Relaxed structures from a DFT study of interstitial Li in B4C (Cm)

They can include metastable forms and reference structures, such as a clean host or a free molecule. Learned potentials proposed many of the starting structures, and made any amorphous part.

A periodic cell (B96C24Li, charge -2, net moment 1 μB), relaxed in HSE06 with forces of up to 0.16 eV/Å left:
121
Lattice="-4.8622 0 8.8409 -8.7521 -5.594 -0.0004 8.7521 -5.594 0.0004" pbc="T T T"
B -4.378 -8.384 0.022
C -2.654 -8.384 0.004
B 0.012 -5.611 0.011
B 5.304 -6.945 0.437
B 0.884 -9.754 0.527
B 0.895 -7.032 0.539
B -3.51 -4.231 0.507
B 0.882 -4.158 0.512
B 5.247 -4.226 0.544
B 0.889 -1.431 0.511
B -3.512 -6.94 0.551
B 3.857 -7.433 1.317
B 2.403 -6.474 1.345
B 2.385 -4.686 1.349
B -1.986 -3.71 1.301
B -1.95 -1.899 1.257
B -0.572 -10.272 1.421
B -2.016 -9.287 1.369
B -4.946 -7.471 1.45
B -2.007 -7.475 1.375
B -6.369 -6.493 1.352
B -0.557 -6.505 1.448
B -6.364 -4.694 1.352
B -0.559 -4.692 1.421
B -4.942 -3.666 1.398
B -0.552 -0.902 1.397
B 3.804 -3.693 1.45
B 5.421 -6.903 2.149
B 0.944 -9.766 2.273
B 0.969 -7.019 2.283
B -3.466 -6.924 2.324
B -3.436 -4.187 2.253
B 0.946 -4.171 2.268
B 5.288 -4.233 2.314
B 0.939 -1.423 2.258
B -2.506 -2.755 2.682
B -4.329 -2.643 2.743
B -2.559 -8.38 2.807
B -6.95 -5.611 2.8
B 1.839 -5.573 2.814
B -4.36 -8.382 2.928
B -8.743 -5.596 2.882
B 0.036 -5.601 2.899
C 1.112 -8.396 3.095
C 5.358 -5.619 3.081
C 1.075 -2.793 3.101
C -3.415 -5.527 3.171
B -0.269 -2.809 3.561
B -0.195 -8.422 3.681
B 4.021 -6.119 3.691
B -4.746 -5.302 3.847
C -1.586 -8.407 4.084
C -6.096 -5.696 4.113
C 2.711 -5.494 4.13
C -1.61 -2.802 4.061
C -4.912 -2.045 4.086
C -5.088 -8.394 4.416
C -9.477 -5.613 4.376
B -2.441 -5.601 4.435
C -0.705 -5.609 4.39
B 6.263 -5.622 4.39
Li -3.462 -3.439 4.357
B -6.635 -2.805 4.351
B 1.925 -2.798 4.449
B -1.577 -9.784 4.925
B -1.563 -7.05 4.943
B 2.666 -6.844 4.944
B 2.806 -4.199 4.941
B -1.559 -1.429 4.936
B -5.96 -6.992 4.963
B -5.904 -4.318 4.96
B -1.53 -4.189 4.957
B -0.043 -6.527 5.747
B -8.801 -4.716 5.735
B -4.385 -1.992 5.681
B -3.015 -10.299 5.841
B -4.439 -9.3 5.768
B -4.439 -7.505 5.775
B 1.369 -7.544 5.821
B -8.808 -6.51 5.767
B -0.036 -4.715 5.76
B -7.367 -3.748 5.825
B -7.387 -7.5 5.885
B -2.989 -6.528 5.871
B -4.451 -3.884 5.925
B 1.373 -3.705 5.877
B -3.006 -0.937 5.875
B -2.977 -4.748 5.957
B -5.83 -1.401 6.649
B -1.487 -9.786 6.665
B -5.872 -6.995 6.713
B -1.471 -7.037 6.686
B -5.892 -4.291 6.726
B -1.453 -4.19 6.709
B 2.89 -4.228 6.698
B -1.484 -1.432 6.69
B -4.989 -8.403 7.223
B -9.366 -5.604 7.201
B -0.58 -5.611 7.202
B -5.012 -2.842 7.199
B -11.152 -5.6 7.318
B -6.777 -2.849 7.297
B -6.789 -8.403 7.352
B -2.365 -5.626 7.354
C -1.347 -8.416 7.487
C 3.061 -5.62 7.5
C -1.348 -2.807 7.526
C -5.746 -5.659 7.569
B 1.715 -5.587 7.943
B -2.687 -8.4 7.983
B -7.093 -5.578 7.994
B -2.714 -2.791 7.95
C -4.021 -8.39 8.505
C -8.436 -5.594 8.501
C 0.381 -5.561 8.466
C -4.044 -2.791 8.486
B -0.462 -8.388 8.79
B -13.595 -5.593 8.826
C -11.869 -5.595 8.818
C -3.121 -5.59 8.826
C -7.487 -2.818 8.763

A periodic cell (B96C24Li, charge -3), relaxed in HSE06 with forces of up to 0.16 eV/Å left:
121
Lattice="-4.8622 0 8.8409 -8.7521 -5.594 -0.0004 8.7521 -5.594 0.0004" pbc="T T T"
B -4.378 -2.8 0.004
B 0.875 -9.748 0.538
B -3.462 -6.951 0.532
B 0.876 -7.039 0.533
B 5.242 -6.95 0.521
B -3.501 -4.223 0.518
B 0.859 -4.156 0.468
B 5.288 -4.231 0.527
Li 2.41 -2.792 0.49
B 0.859 -1.427 0.466
B -6.359 -6.462 1.343
B 2.387 -4.724 1.33
B -1.997 -3.7 1.335
B -1.988 -1.908 1.323
B -0.564 -10.286 1.44
B -1.969 -9.299 1.364
B -1.966 -7.499 1.356
B 3.814 -7.481 1.44
B -0.56 -6.496 1.437
B 2.371 -6.512 1.356
B -6.378 -4.673 1.354
B -0.56 -4.676 1.413
B -4.948 -3.693 1.443
B -0.563 -0.917 1.421
B -4.883 -7.447 1.461
B 3.867 -3.723 1.46
B 0.948 -4.166 2.249
B 0.935 -9.748 2.303
B -3.398 -6.964 2.294
B 0.929 -7.032 2.296
B 5.335 -6.974 2.275
B -3.411 -4.222 2.273
B 5.349 -4.223 2.29
B 0.943 -1.418 2.257
B -2.503 -8.393 2.811
B -6.927 -5.596 2.791
B 1.809 -5.588 2.786
B -2.546 -2.793 2.782
B -4.308 -8.39 2.926
B -8.735 -5.585 2.9
B 0.014 -5.584 2.896
B -4.34 -2.806 2.911
C 1.03 -8.38 3.118
C -3.279 -5.579 3.102
C 5.449 -5.603 3.112
C 1.094 -2.796 3.082
B -0.272 -2.752 3.51
B -4.606 -5.64 3.649
B 4.104 -5.608 3.591
C -1.614 -8.395 4.102
B -0.132 -8.412 4.069
C -5.978 -5.606 4.082
C 2.758 -5.586 4.078
C -1.595 -2.79 4.067
C -5.074 -8.408 4.402
C -9.488 -5.616 4.379
B -2.435 -5.596 4.441
C -0.708 -5.547 4.385
B -6.782 -2.795 4.376
C -5.029 -2.794 4.41
B 1.94 -2.795 4.421
B -2.45 -11.183 4.453
B -5.929 -6.963 4.943
B 2.779 -6.963 4.935
B -5.97 -4.232 4.939
B -1.53 -4.154 4.928
B 2.821 -4.223 4.943
B -1.527 -1.428 4.938
B -1.579 -9.73 4.956
B -1.561 -7.051 4.953
B -0.076 -6.532 5.729
B -8.819 -4.66 5.707
B -4.415 -9.294 5.771
B -4.419 -7.481 5.756
B 1.338 -7.493 5.805
B -8.791 -6.491 5.776
B -3.01 -6.476 5.845
B -0.038 -4.713 5.768
B -7.429 -3.683 5.792
B -4.426 -3.685 5.787
B -4.413 -1.916 5.792
B -3.004 -10.289 5.858
B -7.381 -7.483 5.852
B -2.985 -4.619 5.901
B 1.376 -3.713 5.86
B -2.989 -0.975 5.916
B -1.497 -9.77 6.705
B -5.852 -6.974 6.69
B -1.498 -7.015 6.708
B 2.904 -6.958 6.669
B -5.844 -4.221 6.674
B 2.891 -4.212 6.694
B -1.476 -4.143 6.707
B -1.466 -1.446 6.71
B -4.97 -8.391 7.209
B -9.335 -5.605 7.197
B -0.6 -5.584 7.198
B -5.071 -2.796 7.222
B -6.766 -8.379 7.323
B -11.128 -5.585 7.343
B -2.394 -5.618 7.33
B -6.835 -2.794 7.291
B -2.857 -2.802 7.349
C -1.346 -8.387 7.524
C -5.712 -5.595 7.507
C 3.026 -5.586 7.51
C -1.347 -2.793 7.548
B 1.665 -5.57 7.945
B -7.053 -5.577 7.988
B -2.667 -8.441 8.069
C -4.029 -2.799 8.403
C -4.037 -8.397 8.509
C -8.391 -5.591 8.501
C 0.339 -5.592 8.501
B -4.868 -11.171 8.839
B -9.209 -8.386 8.839
C -7.495 -8.391 8.821
C -11.877 -5.6 8.82
B -4.846 -5.607 8.831
C -3.118 -5.608 8.815
C -7.512 -2.782 8.806

A periodic cell (B96C24Li, charge +1), relaxed in DD-RSH-CAM:
121
Lattice="-4.8622 0 8.8409 -8.7521 -5.594 -0.0004 8.7521 -5.594 0.0004" pbc="T T T"
B 0.879 -9.74 0.511
B 0.878 -7.042 0.511
B 5.256 -6.954 0.52
B -3.48 -6.95 0.506
B -3.496 -4.233 0.518
B 0.86 -4.2 0.499
B 5.271 -4.238 0.507
B 0.86 -1.394 0.5
B -1.987 -9.289 1.334
B -1.985 -7.498 1.33
B 2.384 -6.526 1.344
B -6.357 -6.424 1.331
B 2.396 -4.768 1.327
B -6.366 -4.666 1.341
B -1.993 -3.699 1.337
B -1.99 -1.899 1.335
B -0.565 -10.262 1.421
B 3.819 -7.486 1.429
B -4.896 -7.448 1.419
B -0.567 -6.515 1.423
B -0.576 -4.7 1.419
B -4.935 -3.696 1.431
B 3.855 -3.734 1.422
Li 2.091 -2.796 1.4
B -0.578 -0.888 1.422
B 0.948 -9.749 2.269
B -7.831 -6.972 2.276
B -3.41 -6.961 2.267
B 0.945 -7.03 2.268
B 5.332 -6.966 2.27
B -3.422 -4.22 2.269
B 0.921 -4.213 2.276
B 5.34 -4.225 2.268
B -2.542 -8.39 2.785
B -6.927 -5.569 2.793
B 1.825 -5.617 2.792
B -2.544 -2.796 2.787
B -4.332 -8.388 2.904
B -8.732 -5.574 2.902
B 0.02 -5.61 2.903
B -4.339 -2.796 2.906
C 1.083 -8.39 3.1
C -3.288 -5.594 3.093
C 5.464 -5.592 3.093
C 1.082 -2.796 3.078
B -0.26 -8.39 3.582
B -4.632 -5.582 3.574
B 4.119 -5.603 3.574
B -0.267 -2.795 3.56
C -1.605 -8.39 4.076
C -5.977 -5.587 4.074
C 2.774 -5.598 4.073
C -1.599 -2.796 4.079
C -5.071 -8.392 4.384
B -11.175 -5.593 4.413
C -9.45 -5.586 4.389
B -2.423 -5.597 4.414
C -0.699 -5.601 4.389
B -6.795 -2.797 4.417
C -5.068 -2.795 4.393
B 1.953 -2.798 4.413
B -1.555 -9.749 4.939
B -5.929 -6.952 4.93
B -1.554 -7.033 4.94
B 2.825 -6.955 4.943
B -5.926 -4.231 4.941
B -1.55 -4.162 4.935
B 2.823 -4.237 4.933
B -1.549 -1.432 4.936
B -4.422 -7.493 5.749
B -0.043 -4.701 5.749
B -2.995 -10.275 5.845
B -4.423 -9.293 5.754
B -7.374 -7.479 5.838
B -8.796 -6.49 5.752
B -2.996 -6.503 5.848
B -0.045 -6.499 5.759
B -8.797 -4.692 5.755
B -2.994 -4.684 5.846
B -4.42 -3.698 5.76
B 1.377 -3.705 5.843
B -4.42 -1.898 5.758
B -2.995 -0.905 5.85
B 1.384 -7.481 5.85
B -7.369 -3.703 5.851
B -1.477 -9.759 6.687
B -5.856 -6.967 6.678
B -1.477 -7.02 6.687
B 2.901 -6.965 6.691
B -5.852 -4.222 6.689
B -1.474 -4.174 6.681
B 2.895 -4.217 6.68
B -1.474 -1.417 6.682
B -4.982 -8.389 7.198
B -9.355 -5.589 7.206
B -0.603 -5.595 7.206
B -4.981 -2.796 7.212
B -6.775 -8.388 7.313
B -11.151 -5.584 7.319
B -2.398 -5.6 7.319
B -6.776 -2.796 7.328
C -1.342 -8.39 7.514
C -5.722 -5.6 7.504
C 3.03 -5.587 7.505
C -1.328 -2.796 7.501
B -2.701 -2.797 7.865
B -2.692 -8.391 7.974
B -7.07 -5.586 7.971
B 1.682 -5.6 7.972
C -4.034 -8.39 8.486
C -8.405 -5.588 8.492
C 0.347 -5.597 8.492
C -4.004 -2.796 8.503
B -4.867 -11.168 8.827
B -9.221 -8.391 8.823
C -7.498 -8.391 8.802
C -11.88 -5.574 8.804
B -4.867 -5.615 8.826
C -3.129 -5.614 8.804
B -9.228 -2.797 8.834
C -7.502 -2.796 8.813

A periodic cell (B96C24Li, net moment 1 μB), relaxed in DD-RSH-CAM:
121
Lattice="-4.8622 0 8.8409 -8.7521 -5.594 -0.0004 8.7521 -5.594 0.0004" pbc="T T T"
B 0.872 -9.752 0.521
B -3.504 -6.952 0.522
B 0.88 -7.036 0.52
B 5.25 -6.941 0.512
B -3.522 -4.229 0.5
B 5.254 -4.232 0.521
B 0.893 -4.15 0.513
B 0.874 -1.43 0.52
B -1.995 -9.288 1.34
B -1.994 -7.489 1.343
B -6.369 -6.49 1.345
B 2.389 -6.491 1.329
B -6.374 -4.696 1.34
B 2.397 -4.692 1.332
B -2.011 -3.664 1.278
B -2 -1.881 1.328
B -0.572 -10.275 1.426
B -4.947 -7.479 1.428
B 3.806 -7.471 1.416
B -0.558 -6.5 1.434
B -0.532 -4.672 1.379
B -4.966 -3.688 1.415
B 3.814 -3.698 1.429
B -0.573 -0.9 1.427
B -3.487 -4.207 2.242
B 0.946 -9.766 2.271
B -3.439 -6.962 2.268
B 0.97 -7.024 2.265
B 5.314 -6.953 2.261
B 0.969 -4.161 2.269
B 5.326 -4.212 2.27
B 0.948 -1.416 2.27
B -2.551 -8.382 2.789
B -6.925 -5.59 2.796
B 1.857 -5.591 2.781
B -2.576 -2.775 2.768
B -4.352 -8.383 2.906
B -8.728 -5.59 2.897
B 0.109 -5.621 2.929
B -4.372 -2.785 2.892
Li -1.655 -4.659 3.003
C 1.075 -8.391 3.095
C -3.342 -5.579 3.058
C 5.461 -5.588 3.091
C 1.087 -2.792 3.1
B -0.272 -8.388 3.574
B 4.121 -5.583 3.578
B -0.249 -2.75 3.597
B -4.604 -5.602 3.761
C -1.61 -8.377 4.086
C -6.011 -5.596 4.093
C 2.781 -5.592 4.082
C -1.611 -2.825 4.068
B -6.802 -8.39 4.427
C -5.081 -8.39 4.397
C -9.454 -5.593 4.387
C -0.598 -5.615 4.44
B -6.811 -2.801 4.42
C -5.087 -2.796 4.389
B -2.427 -0.001 4.413
B -2.611 -5.612 4.477
B -1.562 -9.746 4.943
B -1.581 -6.995 4.929
B 2.817 -6.956 4.941
B 2.821 -4.232 4.947
B -1.562 -1.444 4.939
B -5.952 -6.944 4.954
B -5.947 -4.243 4.95
B -1.587 -4.196 4.972
B -3.003 -10.279 5.848
B -4.429 -9.289 5.764
B -4.441 -7.495 5.764
B -8.808 -6.502 5.759
B -0.038 -6.495 5.778
B -8.807 -4.7 5.756
B -0.03 -4.707 5.782
B -4.442 -3.698 5.772
B -4.433 -1.903 5.757
B -3.007 -0.912 5.848
B -7.383 -7.49 5.858
B 1.376 -7.48 5.858
B -3.029 -6.512 5.878
B -3.031 -4.684 5.891
B -7.383 -3.703 5.855
B 1.378 -3.709 5.87
B -1.486 -9.767 6.69
B -5.868 -6.968 6.696
B -1.48 -7.018 6.691
B 2.893 -6.963 6.69
B -5.869 -4.219 6.697
B -1.476 -4.173 6.7
B 2.896 -4.223 6.695
B -1.488 -1.429 6.688
B -4.988 -8.392 7.214
B -9.368 -5.598 7.205
B -0.61 -5.595 7.22
B -4.989 -2.793 7.212
B -6.778 -8.391 7.333
B -11.162 -5.596 7.324
B -2.42 -5.597 7.33
B -6.782 -2.791 7.322
C -1.348 -8.393 7.508
C -5.73 -5.594 7.524
C 3.029 -5.593 7.51
C -1.344 -2.797 7.518
B 1.658 -5.587 7.924
B -2.696 -8.389 7.977
B -7.078 -5.6 7.988
B -2.691 -2.788 7.984
C -4.034 -8.391 8.498
C -8.421 -5.593 8.492
C 0.339 -5.589 8.503
C -4.032 -2.789 8.495
B -9.232 -8.389 8.839
C -7.506 -8.391 8.817
B -0.489 -8.384 8.826
C -11.886 -5.593 8.815
B -4.849 -5.598 8.831
C -3.126 -5.596 8.812
B 3.883 -5.592 8.835
C -7.512 -2.782 8.8

A periodic cell (B96C24Li, charge -1), relaxed in DD-RSH-CAM with forces of up to 0.13 eV/Å left:
121
Lattice="-4.8622 0 8.8409 -8.7521 -5.594 -0.0004 8.7521 -5.594 0.0004" pbc="T T T"
B -4.377 -8.385 0.019
C -2.654 -8.388 0
B 0.015 -5.613 0.018
B 5.302 -6.942 0.443
B 0.883 -9.748 0.526
B 0.891 -7.037 0.542
B -3.515 -6.942 0.546
B -3.507 -4.233 0.502
B 0.877 -4.156 0.517
B 5.24 -4.231 0.546
B 0.888 -1.431 0.508
B 3.853 -7.436 1.32
B -6.369 -6.492 1.348
B 2.4 -6.475 1.348
B -6.365 -4.692 1.346
B -1.989 -3.713 1.307
B -1.953 -1.897 1.26
B -0.573 -10.27 1.423
B -2.021 -9.297 1.369
B -4.949 -7.472 1.448
B -2.008 -7.486 1.367
B -0.563 -4.693 1.426
B 2.382 -4.685 1.351
B -4.943 -3.672 1.394
B 3.798 -3.695 1.45
B -0.553 -0.901 1.4
B -0.561 -6.511 1.452
B 5.411 -6.908 2.157
B -3.437 -4.196 2.249
B 0.948 -9.762 2.275
B 0.964 -7.018 2.288
B -3.456 -6.938 2.312
B 0.943 -4.166 2.272
B 5.274 -4.246 2.32
B 0.94 -1.423 2.258
B -2.512 -2.758 2.69
B -4.332 -2.662 2.742
B -2.567 -8.39 2.804
B -6.949 -5.606 2.796
B 1.828 -5.571 2.816
B -4.364 -8.386 2.928
B -8.741 -5.596 2.885
B 0.031 -5.597 2.905
C 1.116 -8.394 3.112
C 5.338 -5.636 3.097
C 1.073 -2.789 3.103
C -3.378 -5.545 3.155
B -0.227 -8.4 3.598
B -0.272 -2.802 3.568
B 3.982 -6.132 3.676
B -4.712 -5.418 3.783
C -1.589 -8.401 4.073
C -6.075 -5.676 4.1
C 2.701 -5.483 4.127
C -1.616 -2.801 4.064
C -4.971 -2.103 4.095
B -6.826 -8.381 4.444
C -5.088 -8.389 4.412
C -9.476 -5.61 4.369
B -2.427 -5.608 4.434
C -0.702 -5.606 4.393
B 6.262 -5.62 4.39
Li -3.466 -3.461 4.358
B -6.627 -2.783 4.361
B -1.573 -9.777 4.916
B -1.549 -7.05 4.942
B 2.695 -6.814 4.949
B 2.808 -4.188 4.938
B -1.564 -1.428 4.936
B -5.952 -6.982 4.964
B -5.885 -4.345 5.001
B -1.533 -4.183 4.961
B -8.797 -4.709 5.713
B -4.407 -1.965 5.686
B -3.011 -10.29 5.84
B -4.435 -9.295 5.764
B -4.434 -7.501 5.773
B -8.805 -6.505 5.757
B -0.039 -6.519 5.761
B -0.035 -4.708 5.764
B -7.33 -3.741 5.797
B -7.384 -7.489 5.882
B 1.385 -7.516 5.853
B -2.985 -6.53 5.868
B -2.974 -4.751 5.949
B -4.475 -3.921 5.921
B 1.374 -3.698 5.874
B -3.007 -0.923 5.871
B -1.479 -9.778 6.66
B -5.868 -6.99 6.716
B -1.468 -7.035 6.69
B -1.457 -4.184 6.713
B 2.893 -4.225 6.695
B -5.848 -1.393 6.671
B -1.481 -1.428 6.687
B -5.911 -4.291 6.752
B -4.986 -8.401 7.223
B -9.357 -5.595 7.193
B -0.582 -5.605 7.208
B -4.978 -2.843 7.179
B -11.15 -5.592 7.317
B -6.771 -2.821 7.3
B -6.787 -8.402 7.352
B -2.368 -5.623 7.358
C -1.344 -8.413 7.485
C 3.056 -5.612 7.506
C -1.344 -2.801 7.524
C -5.745 -5.662 7.582
B -2.686 -8.403 7.977
B -7.084 -5.605 8.028
B 1.711 -5.573 7.96
B -2.698 -2.796 7.982
C -4.021 -8.388 8.504
C -8.438 -5.594 8.498
C 0.374 -5.563 8.472
C -4.038 -2.793 8.486
B -0.462 -8.388 8.787
B -13.595 -5.588 8.827
C -11.87 -5.589 8.813
C -3.121 -5.595 8.831
C -7.489 -2.807 8.765

A periodic cell (B96C24Li, charge -2, net moment 1 μB), relaxed in DD-RSH-CAM with forces of up to 0.16 eV/Å left:
121
Lattice="-4.8622 0 8.8409 -8.7521 -5.594 -0.0004 8.7521 -5.594 0.0004" pbc="T T T"
B -4.378 -8.385 0.021
C -2.654 -8.384 0.003
B 0.013 -5.611 0.01
B 5.304 -6.944 0.437
B 0.883 -9.752 0.527
B 0.895 -7.033 0.539
B -3.51 -4.233 0.506
B 0.881 -4.156 0.511
B 5.246 -4.228 0.544
B 0.889 -1.433 0.51
B -3.513 -6.938 0.55
B 3.856 -7.433 1.318
B 2.403 -6.475 1.346
B 2.385 -4.686 1.349
B -1.986 -3.711 1.301
B -1.951 -1.899 1.257
B -0.574 -10.271 1.42
B -2.016 -9.288 1.37
B -4.948 -7.471 1.449
B -2.007 -7.475 1.375
B -6.369 -6.493 1.351
B -0.557 -6.506 1.448
B -6.364 -4.694 1.352
B -0.559 -4.692 1.42
B -4.943 -3.667 1.398
B 3.803 -3.694 1.45
B -0.553 -0.902 1.397
B 5.421 -6.902 2.151
B 0.944 -9.764 2.274
B 0.969 -7.021 2.284
B -3.468 -6.923 2.325
B -3.435 -4.189 2.253
B 0.946 -4.169 2.268
B 5.287 -4.235 2.315
B 0.94 -1.424 2.259
B -2.507 -2.755 2.684
B -4.331 -2.645 2.744
B -2.56 -8.381 2.809
B -6.95 -5.61 2.802
B 1.839 -5.572 2.816
B -4.362 -8.382 2.93
B -8.745 -5.596 2.884
B 0.035 -5.601 2.901
C 1.113 -8.395 3.095
C 5.358 -5.619 3.082
C 1.075 -2.793 3.101
C -3.412 -5.528 3.17
B -0.27 -2.809 3.561
B -0.195 -8.422 3.681
B 4.021 -6.119 3.69
B -4.744 -5.304 3.844
C -1.586 -8.407 4.084
C -6.094 -5.697 4.112
C 2.712 -5.494 4.13
C -1.611 -2.801 4.061
C -4.909 -2.045 4.086
B -6.634 -2.805 4.349
C -5.088 -8.394 4.415
C -9.477 -5.612 4.375
B -2.44 -5.601 4.432
C -0.705 -5.609 4.388
B 6.263 -5.621 4.388
Li -3.461 -3.438 4.356
B 1.925 -2.798 4.447
B -1.578 -9.782 4.925
B -1.563 -7.052 4.942
B 2.667 -6.843 4.942
B 2.806 -4.2 4.941
B -1.559 -1.43 4.936
B -5.96 -6.991 4.962
B -5.906 -4.32 4.959
B -1.531 -4.187 4.956
B -0.042 -6.526 5.747
B -8.801 -4.715 5.735
B -4.384 -1.992 5.681
B -3.016 -10.298 5.84
B -4.439 -9.3 5.768
B -4.438 -7.504 5.775
B 1.369 -7.542 5.821
B -8.807 -6.51 5.768
B -0.036 -4.715 5.759
B -7.368 -3.748 5.825
B -7.387 -7.499 5.884
B -2.99 -6.528 5.87
B -4.451 -3.885 5.923
B 1.373 -3.706 5.877
B -3.007 -0.937 5.876
B -2.978 -4.746 5.956
B -1.487 -9.784 6.666
B -5.872 -6.994 6.714
B -1.471 -7.038 6.686
B -5.892 -4.292 6.727
B -1.452 -4.188 6.709
B 2.891 -4.229 6.699
B -5.829 -1.4 6.651
B -1.483 -1.433 6.691
B -4.99 -8.403 7.225
B -9.366 -5.603 7.202
B -0.58 -5.611 7.203
B -5.012 -2.843 7.199
B -11.153 -5.6 7.321
B -6.779 -2.848 7.298
B -6.79 -8.403 7.354
B -2.366 -5.625 7.355
C -1.345 -8.415 7.488
C 3.062 -5.62 7.5
C -1.347 -2.807 7.526
C -5.746 -5.659 7.569
B 1.716 -5.587 7.944
B -2.713 -2.791 7.95
B -2.686 -8.4 7.983
B -7.093 -5.579 7.995
C -4.022 -8.389 8.505
C -8.437 -5.594 8.501
C 0.381 -5.561 8.466
C -4.044 -2.791 8.485
B -0.462 -8.388 8.789
B -13.595 -5.593 8.824
C -11.869 -5.595 8.816
C -3.121 -5.59 8.825
C -7.487 -2.818 8.762

A periodic cell (B96C24Li, charge -3), relaxed in DD-RSH-CAM with forces of up to 0.15 eV/Å left:
121
Lattice="-4.8622 0 8.8409 -8.7521 -5.594 -0.0004 8.7521 -5.594 0.0004" pbc="T T T"
B -4.377 -2.8 0.002
B 0.874 -9.747 0.538
B 0.876 -7.041 0.532
B -3.464 -6.95 0.531
B 5.242 -6.948 0.521
B -3.501 -4.224 0.518
B 0.86 -4.154 0.467
B 5.287 -4.232 0.527
Li 2.41 -2.792 0.489
B 0.86 -1.428 0.466
B -6.358 -6.463 1.342
B 2.388 -4.723 1.33
B -1.997 -3.701 1.335
B -1.987 -1.908 1.323
B -0.566 -10.286 1.44
B -1.969 -9.3 1.363
B -1.966 -7.498 1.355
B 3.814 -7.48 1.439
B -0.561 -6.496 1.437
B 2.371 -6.512 1.356
B -6.378 -4.672 1.354
B -0.56 -4.675 1.412
B -4.95 -3.693 1.442
B -0.563 -0.919 1.42
B -4.885 -7.446 1.461
B 3.866 -3.724 1.46
B 0.934 -9.748 2.304
B -3.399 -6.963 2.294
B 0.929 -7.033 2.297
B 5.335 -6.972 2.275
B -3.411 -4.223 2.274
B 0.949 -4.165 2.25
B 5.349 -4.224 2.291
B 0.944 -1.42 2.258
B -2.502 -8.393 2.812
B -6.927 -5.596 2.793
B 1.809 -5.588 2.787
B -2.546 -2.793 2.784
B -4.309 -8.39 2.929
B -8.736 -5.585 2.902
B 0.012 -5.584 2.898
B -4.341 -2.806 2.913
C 1.032 -8.381 3.117
C -3.278 -5.579 3.102
C 5.45 -5.603 3.112
C 1.096 -2.795 3.082
B -0.271 -2.751 3.51
B -4.606 -5.64 3.648
B 4.105 -5.607 3.591
C -1.614 -8.395 4.102
B -0.131 -8.412 4.065
C -5.978 -5.606 4.081
C 2.758 -5.586 4.077
C -1.595 -2.79 4.066
C -5.073 -8.408 4.401
C -9.488 -5.615 4.379
B -2.434 -5.596 4.439
C -0.708 -5.548 4.385
B -6.78 -2.796 4.374
C -5.029 -2.794 4.408
B 1.941 -2.795 4.42
B -2.45 -11.183 4.451
B -5.93 -6.961 4.943
B 2.78 -6.961 4.935
B -5.969 -4.233 4.939
B -1.529 -4.153 4.927
B 2.822 -4.225 4.942
B -1.527 -1.429 4.938
B -1.58 -9.728 4.956
B -1.563 -7.052 4.953
B -0.076 -6.532 5.73
B -8.818 -4.66 5.707
B -4.414 -9.295 5.771
B -4.419 -7.481 5.757
B 1.337 -7.492 5.805
B -8.79 -6.491 5.776
B -3.011 -6.476 5.845
B -0.038 -4.713 5.767
B -7.429 -3.684 5.791
B -4.426 -3.685 5.787
B -4.413 -1.915 5.79
B -3.005 -10.288 5.858
B -7.383 -7.483 5.852
B -2.986 -4.618 5.899
B 1.375 -3.714 5.86
B -2.989 -0.975 5.915
B -1.496 -9.769 6.706
B -5.852 -6.972 6.691
B -1.498 -7.016 6.709
B 2.904 -6.957 6.67
B -5.844 -4.222 6.675
B 2.892 -4.213 6.695
B -1.475 -4.142 6.707
B -1.465 -1.447 6.711
B -4.97 -8.391 7.211
B -9.336 -5.605 7.199
B -0.601 -5.584 7.2
B -5.07 -2.796 7.225
B -6.767 -8.379 7.325
B -11.129 -5.586 7.345
B -2.395 -5.617 7.331
B -6.836 -2.793 7.293
B -2.857 -2.802 7.351
C -1.345 -8.387 7.524
C -5.711 -5.595 7.507
C 3.027 -5.586 7.51
C -1.347 -2.793 7.547
B 1.666 -5.57 7.946
B -7.052 -5.577 7.989
B -2.667 -8.441 8.07
C -4.028 -2.799 8.403
C -4.037 -8.397 8.509
C -8.392 -5.591 8.5
C 0.338 -5.592 8.5
B -4.868 -11.172 8.837
B -9.21 -8.386 8.838
C -7.496 -8.391 8.819
C -11.877 -5.599 8.819
B -4.845 -5.607 8.83
C -3.117 -5.608 8.813
C -7.511 -2.782 8.805
